{"compound": "adsorbed Ni(CO)₃ on Al-terminated Ni₂Al₃(101̄1)", "method": "RPBE//rev-vdW-DF2", "remark": "the same calculation in rev-vdW-DF2 missed its lab check; a bond is so stretched that an adsorbate may be little more than its pieces; some starts fell apart, so it may be short-lived", "formation energy (reference phases: Ni(s), CH₄(g), H₂O(g), H₂(g)) [eV]": 5.05}
{"compound": "SiH3Cl adsorbed on Ru/Si-terminated CsCl-type RuSi(110) precovered with 2.1 tmm per nm²", "system": "0.97 nm² cell, tmm: trimethylenemethane", "method": "rev-vdW-DF2", "remark": "it may split as it lands", "smallest bond length between Si of the adsorbate and Ru of the surface [angstrom]": 2.39, "minimum Si(ads)-Si(surf) bond distance [angstrom]": 2.84, "smallest bond length between H of the adsorbate and Ru of the surface [angstrom]": 1.67, "r_max(Si–H), adsorbate-internal bonds [angstrom]": 1.88, "intra-adsorbate Si–Cl bond length [angstrom]": 2.11}
{"compound": "the reaction Si2H6* → 2 SiH3* on Si-terminated TaSi2(10-12) precovered with 6.5 I per nm²", "system": "1.53 nm² cell", "method": "RPBE//rev-vdW-DF2", "remark": "the surface itself rearranges; an adsorbed state may be short-lived; the layer rearranges into a higher form than its reference, and a lower one may exist; the search may have missed a lower arrangement of the layer; no saddle, and the path may rise further; the reactant is unbound in this method, so this means little", "ΔE_max of the proposed path vs. adsorbed reactant [eV]": 2.81}
{"compound": "amorphous indium gallium zinc oxide with an atomic ratio of In:Ga:Zn = 10:1:1", "system": "O atom (of a hydroxyl; neighbours Zn at 1.99 Å (which has 5 O), In at 2.25 Å (6 O), In at 2.33 Å (5 O); H at 0.988 Å; 0.99 Å from the defect) at interstitial H (charge +1; as a hydroxyl; nearest metals Zn at 2.5 Å, In at 2.8 Å, In at 2.9 Å, In at 2.9 Å and In at 3.0 Å), broadened by 1 eV, energy scale aligned to the experimental peak of ZnO", "method": "LAK with a full core hole on r2SCAN geometries", "remark": "such values missed their lab check; a learned potential made the glass", "O K-edge absorption onset at a cross section of 0.25 Mb [eV]": 533.39, "O K-edge XAS centroid (528–548 eV) [eV]": 539.40, "X-ray energy at which the O K-edge absorption has its only peak [eV]": 538.6}
{"compound": "WSi2", "space_group": "I4/mmm", "system": "S migration by the interstitial mechanism", "method": "DFT (r2SCAN)", "remark": "not checked against measurements", "3D migration energy barrier Em without zero-point correction [eV]": 1.89, "Em (3D diffusion, with ZPE) [eV]": 1.85}
{"compound": "beta-Si₃N₄", "system": "complex of a hydrogen interstitial defect and a germanium atom occupying a silicon lattice site, total magnetic moment 1 μB for q = -2 and 0 μB for q = -3, metastable configuration at q = -3", "method": "DFT (r2SCAN)", "remark": "it has rearranged away from the named sites; one charge is never the lowest (negative U); the pair isn't bound at some charges; one charge would lose its carrier to a band; such values missed their lab check", "E_rel (q = -2, from the q = -3 geometry) [eV]": 1.06, "Huang–Rhys factor in charge state -2, starting from the geometry of charge state -3": 23, "ħΩ (charge -2, -2/-3 configuration coordinate) [meV]": 39, "E_rel (q = -3, from the q = -2 geometry) [eV]": 0.92, "Huang–Rhys factor in charge state -3, starting from the geometry of charge state -2": 18, "ħΩ (charge -3, -2/-3 configuration coordinate) [meV]": 45}
{"compound": "diamond cubic Si", "system": "complex of a chromium interstitial defect and a substitutional aluminum impurity, charge 0, C3v symmetry, atom: the defect's Al, with 4 Si and 1 Cr as neighbours", "method": "DFT (r2SCAN)", "Einstein frequency along the stiffest axis (all other atoms fixed) [cm^-1]": 436, "middle principal Einstein frequency of the atom with the rest of the lattice held fixed [cm^-1]": 278, "ν̃_E (softest axis, all other atoms fixed) [cm^-1]": 275, "Einstein frequency along the stiffest axis (all other atoms fixed, 64-site supercell, single k-point) [cm^-1]": 442}
{"compound": "a single Au adatom on Os(0001)", "method": "transition-state theory on RPBE with r2SCAN+rVV10's prefactor", "remark": "the same calculation in r2SCAN+rVV10 missed its lab check on barriers", "single-path hopping rate in the most favorable direction at 25 °C [s⁻¹]": 1.9e+10, "single-path hopping rate in the most favorable direction at 100 °C [s⁻¹]": 4.3e+10}
{"compound": "initially bare amorphous InGaZnO4, after replacing 7.7 O per nm² by 2 Cl each", "system": "removal of one surface atom as ZnCl2(g), 1.16 nm² cell", "method": "rev-vdW-DF2//r2SCAN+rVV10", "remark": "not checked against measurements; a rebuilt layer, which a real surface needn't reach; an upper bound; one patch of a glass that a learned potential made", "minimum removal energy over the sites sampled, any ligands coming from the surface [eV]": 1.30}
{"compound": "Pt_6/ML-MoSe₂ (ML = monolayer)", "system": "putative global minimum, unreacted with the surface", "method": "DFT (PBEsol)", "remark": "the same calculation in r2SCAN+rVV10 missed its lab check; the program warned about an electronic state", "energy released per atom when isolated adatoms aggregate into the cluster (positive if exothermic) [eV]": 0.93, "ΔE for detaching one adatom to infinite separation on the surface [eV]": 1.52, "formation energy per atom relative to the bulk metal [eV]": 2.05, "energy released per atom on forming the adsorbed cluster from free gas-phase atoms (positive if exothermic) [eV]": 4.37, "energy to split into supported clusters of 4 and 2 atoms [eV]": 2.57, "energy to split into supported clusters of 3 and 3 atoms [eV]": 2.67}
{"compound": "α-cristobalite SiO2(101) with 4.9 F per nm², then modified (O replaced by 2 F: 0.6 per nm²)", "system": "recoil ejection of Si from the surface, kick along the outward normal to the Si atom and not to its ligands, which has 2 Si-O and 2 Si-F bonds to the surface or its ligands and lies 1.00 Å below the highest atom, 1.63 nm² cell at 0 K, one trajectory after a recoil of 20.26 eV, the departing fragment being the kicked atoms with any ligands that hung on them, less any that have broken away", "method": "r2SCAN molecular dynamics", "elevation gain of the departing fragment at 11.41 fs [angstrom]": 0.52, "elevation gain of the departing fragment at 25.78 fs [angstrom]": 1.03, "elevation gain of the departing fragment at 42.79 fs [angstrom]": 1.55, "elevation gain of the departing fragment at 61.05 fs [angstrom]": 2.04, "elevation gain of the departing fragment at 80.34 fs [angstrom]": 2.52}
{"compound": "gaseous InCl2(OSiMe3)", "system": "name: dichloro(trimethylsiloxo)indium", "method": "G0W0@ωB97X-D3(BJ)//ωB97X-D3(BJ)", "binding energy of occupied level 1, counted from the highest, with levels of like energy grouped [eV]": 10.6}
{"compound": "a-Ga₂O₃", "system": "O atom (bonded to 3 Ga; 2.74 Å from the defect) at an O vacancy holding two H (charge 0; as two H on metals; the missing O was bonded to 3 Ga; nearest metals Ga at 1.9 Å, Ga at 2.2 Å, Ga at 2.6 Å, Ga at 2.7 Å and Ga at 2.9 Å)", "method": "LAK on r2SCAN geometries", "remark": "such values missed their lab check; a learned potential made the glass", "C_Q (e²qQ/h) of ¹⁷O [MHz]": 3.22}
{"compound": "cleavage of the Si–N bond of the silicon nitride cluster model Si(NH₂)₃-NH₂ by HF in aqueous solution", "system": "2 added explicit waters, c(etchant) = 1 mol/L, along the associative path", "method": "LC-ωPBE-D3(BJ)/SMD//B3LYP-D4", "remark": "this method missed its lab check; ωB97M-V's Si-N barriers are far below those from measured etch rates", "free energy of activation ΔG_act (25 °C, max. rise from reactants or any prior minimum) [kJ/mol]": 20.6, "per-bond log10 TST rate (rate in s⁻¹) for 1 M etchant at T = 25 °C": 9.2}
{"compound": "3C-SiC (F-43m) containing 1.5×10²¹ cm⁻³ of substitutional S_Si (3.12% of the Si sublattice)", "system": "neutral dopant in a 3m configuration, repeated periodically, cell clamped at the dopant-free r2SCAN lattice, SO coupling ignored", "method": "DFT (r2SCAN)", "remark": "not checked against measurements", "VBM energy of the doped crystal relative to the pristine VBM, after alignment at the host cores [eV]": -0.012, "spectral weight PKm(k) of the valence band edge state [%]": 91, "projection of the VBM state onto S [%]": 2.5}
{"compound": "V_O near the interface of m-ZrO₂ (001) over amorphous SiO₂", "system": "a-SiO₂ side, 0.6 Å from interface 2, local coordination 1 Si + 1 Zr", "method": "DFT (r2SCAN)", "remark": "one site in one model; not converged with the cell's size; the same calculation in HSE06 missed its lab check", "trap level Et(+2/0) above EV of monoclinic ZrO₂ [eV]": 3.00}
{"compound": "amorphous In-Ga oxide (In:Ga = 1:5)", "system": "O atom (neighbours Ga at 1.91 Å (which has 4 O), Ga at 2.00 Å (5 O), In at 2.18 Å (5 O), In at 2.33 Å (6 O)), defect-free, quenched sample 5, 1 eV broadening, energy scale calibrated to ZnO's measured peak", "method": "r2SCAN with a full core hole", "remark": "such values missed their lab check; a learned potential made the glass", "O K-edge absorption onset at a cross section of 0.25 Mb [eV]": 532.71, "O K-edge XAS centroid (528–548 eV) [eV]": 538.37, "O K-edge XAS peak position (1st of 4 peaks) [eV]": 534.3, "E_peak (O K-edge XAS, 2nd of 4 peaks) [eV]": 536.4, "E_peak (O K-edge absorption, peak 3 of 4) [eV]": 538.1, "O K-edge XANES peak energy (peak 4 of 4) [eV]": 542.2}
{"compound": "near-interface trivalent silicon (two Si back bonds, one O back bond), HfSiO₄ on Si(001)", "system": "0.7 Å into the Si from interface 1, the upper (001) face of Si against HfSiO4, total charge 0, reaction: Si• + H2O → Si-OH + H", "method": "hybrid DFT (HSE06)", "remark": "one path at one site in one model; the start was held apart, and is no minimum; the released atom ends up bonded, not free; the path dips below its start; not checked against measurements", "reaction energy, ΔE [eV]": -0.69}
{"compound": "SiH2I adsorbed on Si-terminated NiSi2(111) precovered with 5.2 CH2CHCH2 per nm²", "system": "1.15 nm² cell", "method": "RPBE//rev-vdW-DF2", "remark": "the same calculation in rev-vdW-DF2 missed its lab check on clean surfaces; the surface itself rearranges; the layer has a lower arrangement that the search missed; the search may have missed a lower arrangement of the layer", "formation energy referenced to gas-phase SiH₄, HI and H₂ [eV]": 0.22, "change in adsorption energy relative to the clean surface (positive = weaker binding) [eV]": 1.15}
{"compound": "amorphous indium zinc oxide with an atomic In:Zn ratio of 2:1", "system": "Zn atom (bonded to 4 O; 2.94 Å from the defect) at an O vacancy holding two H (charge 0; as two H on metals; the missing O was bonded to 1 In and 2 Zn; nearest metals Zn at 2.0 Å, In at 2.1 Å, Zn at 2.3 Å, In at 3.4 Å and In at 3.4 Å)", "method": "LAK on r2SCAN geometries", "remark": "such values missed their lab check; a learned potential made the glass", "⁶⁷Zn quadrupolar coupling constant C_Q [MHz]": 16.5}
{"compound": "gas-phase dissociative ionization e⁻ + Ru(dmae) → Ru + dmae⁺ (rearranged) + 2 e⁻", "system": "dmae: 2-dimethylaminoethoxo", "method": "CCSD(T)//ωB97X-D3(BJ)", "remark": "not checked against measurements; a ground state's spin is unsure; spin-contaminated; an atom's spin-orbit lowering may be too small", "thermochemical threshold at 0 K [eV]": 8.03}
{"compound": "bare bixbyite In2O3(111)", "system": "etch step Br2(g) → Br (on 1 O) + Br (on 2 In) (Br2 breaking its Br-Br bond), 1.78 nm² cell", "method": "transition-state theory on r2SCAN+rVV10", "remark": "not checked against measurements; a barrierless path may exist; a lower path may exist", "log10 of the elementary-step rate constant in s⁻¹ from the adsorbed state at T = 25 °C": 9.9, "log10 of the elementary-step rate constant in s⁻¹ from the adsorbed state at T = 250 °C": 10.9, "log10 of the elementary-step rate constant in s⁻¹ from the adsorbed state at T = 600 °C": 11.5}
{"compound": "Ge", "space_group": "Fd3̄m", "system": "Ti interstitial at the Lomer dislocation, Burgers vector 1/2⟨110⟩, line along ⟨110⟩, glide plane (001), core structure: 5/7 ring, one defect per 16.1 Å of line", "method": "HSE06 on r2SCAN geometries", "remark": "not checked against measurements; an electronic state is unsure; the crystal between the cell's cores is strongly sheared", "most stable charge state at the dislocation core with the Fermi level 12% of the way up the gap [e]": 1, "equilibrium charge state q in the bulk for EF = E_VBM + 12% of Eg [e]": 2, "bulk defect level (+2/+1) above Ev [eV]": 0.18}
{"compound": "the aqueous cleavage of the Si-Br bond of Si(SiH3)3-Br (a cluster model of silicon after a halogen's etch) by HO2⁻ (keeping its O-O bond)", "system": "3 further explicit waters, etchant at 1 mol/L, associative path", "method": "LC-ωPBE-D3(BJ)/SMD//B3LYP-D4", "remark": "this method missed its lab check", "G_rel of the intermediate (adduct, 25 °C, separated reactants as reference) [kJ/mol]": -56.8}
{"compound": "Ruddlesden-Popper Ba4Zr3O10", "system": "(001) film at +2% biaxial strain, space group Cmce, the ideal Ruddlesden-Popper cell's axes a ≤ b", "method": "DFT-LDA", "remark": "not checked against measurements; its symmetry isn't settled", "unit cell parameter a [angstrom]": 4.233, "b lattice parameter [angstrom]": 4.233, "cell length c [angstrom]": 29.360, "cell volume per formula unit [Å³]": 263.08, "⟨B–X–B⟩ angle (B = octahedral cation, X = bridging anion) [degrees]": 172.3}
{"compound": "Si₂N₂O (amorphous)", "system": "reaction Si-O + CH3OH → Si-OCH3 + H-O of one molecule with one Si-O bond, for one representative 1.64 Å Si–O bond, attacked Si coordinated by 1 O and 3 N, leaving O by 2 Si, Si–O–Si angle 114°", "method": "r2SCAN on r2SCAN+rVV10 geometries", "remark": "not checked against measurements; a learned potential made the glass; other bonds change too", "relative energy ΔE of the reactant complex (free gas + empty glass = 0) [eV]": 1.99}
{"compound": "ordered AlSb₀.₁₂₅As₀.₈₇₅", "space_group": "F4̄3m", "system": "fluorine atom occupying an arsenic lattice site, ordered-alloy host, defect on the 24g position with 4 Al neighbours (mean distance 2.47 Å), pure elements as chemical-potential references, Δμ = 0", "method": "r2SCAN with HSE06 band edges", "remark": "not checked against measurements", "formation energy ΔEf with the Fermi level at the center of the bandgap [eV]": -1.57, "energetically most favorable charge state, Fermi level halfway between VBM and CBM [e]": 0.00}
{"compound": "wurtzite GaN", "space_group": "P63mc", "system": "interstitial Al, charge +1", "method": "DFT (r2SCAN)", "Al self-force constant along the softest principal axis [eV/Å²]": 18.6, "intermediate principal value of the onsite force-constant tensor Φii of the aluminum atom [eV/Å²]": 18.6, "largest eigenvalue of the on-site force-constant matrix of Al [eV/Å²]": 23.9}
{"compound": "alpha-Al₂O₃", "system": "iridium atom occupying an aluminum lattice site, charge -2, spin 1, about C3 symmetry, nucleus: Al with 6 O at 1.78 to 2.00 Å, 3.63 Å from the atom with the most spin, mean of 3 alike", "method": "hybrid DFT (HSE06)", "remark": "this charge is never the stable one", "²⁷Al CQ [MHz]": -6.81, "ηQ": 0.38, "integrated spin magnetization in the atom's Voronoi volume [electrons]": 0.002, "spin-up minus spin-down p occupation in the atom's PAW sphere [electrons]": 0.001, "d-orbital spin population in the atom's PAW sphere [electrons]": 0.001}
{"compound": "CuAu-type In₀.₅Ga₀.₅As", "system": "complex of a silicon atom occupying an indium lattice site and a beryllium atom occupying a gallium lattice site, In and Ga in alternate (001) planes (the real alloy is mostly random), charge 0, atom: As with 1 Si at 2.40 Å, 1 Be at 2.41 Å, 1 Ga at 2.53 Å and 1 In at 2.65 Å, 2.4 Å from the defect", "method": "DFT (r2SCAN)", "ground-state Bader charge of As [e]": -0.93, "Δq_Bader(As) relative to the pristine bulk [e]": -0.24}
{"compound": "reaction Ru(dmbd)(CO)₃* → Ru(CH₃C(CH)C(CH₂)CH₃)(CO)₃* + H* on Ru(0001) precovered with 7.5 NH per nm²", "system": "1.59 nm² cell, dmbd: 2,3-dimethylbutadiene", "method": "optB88-vdW//rev-vdW-DF2", "remark": "the same calculation in rev-vdW-DF2 missed its lab check on clean surfaces' barriers; a ligand is bound by another atom than usual; the layer has a lower arrangement that the search missed", "reaction barrier measured from the adsorbed reactant [eV]": 1.05}
{"compound": "zinc-blende InP", "space_group": "F-43m", "system": "Be on In's site next to Mg on In's site, in its lowest form at each charge", "method": "hybrid DFT (HSE06)", "V_rel (q = 0) [Å³]": -10.5, "lowest (most negative or least positive) strain derivative of the formation energy among defect orientations, (001) biaxial tension, q = 0 [meV/%]": 10, "upper bound over defect orientations of the formation energy change per unit tensile biaxial strain in the (001) plane, defect charge 0 [meV/%]": 106, "strain derivative of the defect formation energy for uniaxial stress along [110] (tensile strain positive), charge state 0, minimum over defect orientations [meV/%]": -1, "highest slope of formation energy vs. tensile strain among defect orientations, uniaxial stress along [110], charge 0 [meV/%]": 70}